First-principles data

Formula & Symmetry & Case & Method & Remark & Formation energy [eV per atom] & experiment \\
\hline
tetragonal silicon dioxide & I4₁/amd & optimized from the anatase prototype & DFT-HSE06 & doubtful: it includes the strain energy of another functional's geometry & -2.70 & SiO2 (alpha, P3121): formation enthalpy = -910.94 kJ/mol, or -3.1471 eV/atom (298 K) \\
tetragonal TaCo₈ & I4/mmm & ferromagnetic order & DFT-HSE06 & doubtful: it includes the strain energy of another functional's geometry & -0.03 & - \\
orthorhombic MoFeB₂ & Pnma & - & DFT-PBEsol & - & -0.41 & - \\
tetragonal WCo₈ & I4/mmm & - & DFT-PBEsol & - & 0.03 & - \\
Ta2Rh3 & I4/mmm & - & DFT-PBEsol & - & -0.45 & - \\
Cu2ZnTiSe4 & I-42m & - & DFT (LDA) & doubtful: it includes the strain energy of another functional's geometry & -0.54 & - \\
CsAsCl6 & F-43m & - & MS-B86bl & - & -0.86 & - \\
cubic HfZr₃Co₄Pd₄In₄ & P4̄3m & - & MACE-MPA-0 (machine-learned potential) & - & -0.43 & - \\
rhombohedral Sc₄Ag₂HgAl & R3̄m & - & DFT-PBEsol & - & -0.41 & - \\
trigonal NbMoSi₃C₅ & P3m1 & - & DFT-PBEsol & - & 0.05 & - \\
monoclinic MgInF₅ & C2/c & - & RPA@r2SCAN & - & -3.15 & - \\
hexagonal SrAu₅ & P6/mmm & - & PET-OMat-S (machine-learned potential) & - & -0.47 & - \\
tetragonal Nb₅CoZn₄ & P4/mmm & - & PET-OMat-S (machine-learned potential) & - & -0.06 & - \\
trigonal FeCoSi & P3m1 & - & DFT-PBEsol & - & -0.49 & - \\
cubic K₆Bi₂SC₄O₁₆ & Fd3̄ & - & DFT-PBEsol & - & -1.57 & - \\
Ge3InO & Cmcm & - & MACE-MPA-0 (machine-learned potential) & - & -0.15 & - \\
tetragonal HfTiS₄ & I4̄ & - & PET-MAD-S 1.6+D3(BJ) (machine-learned potential) & - & -1.39 & - \\
monoclinic Ta₂Nb₄As₃P₃ & Cm & - & DFT-HSE06 & doubtful: it includes the strain energy of another functional's geometry & -0.99 & - \\
SnSb2O6 & P-31m & - & DFT (LDA) & doubtful: it includes the strain energy of another functional's geometry & -1.67 & - \\
MgZrCu4 & F-43m & - & mBEEF & - & -0.21 & - \\
orthorhombic carbon diselenide & Cmce & - & DFT-r2SCAN & doubtful: it includes the strain energy of another functional's geometry & 0.63 & - \\
CaRuPtSi2 & I-4m2 & - & TM & - & -0.89 & - \\
trigonal Y₂ZrN₃ & P3̄m1 & - & AM05 & doubtful: it includes the strain energy of another functional's geometry & -2.03 & - \\
Co2CuAl & P4/mmm & - & RPA@PBEsol & doubtful: it includes the strain energy of another functional's geometry & -0.09 & - \\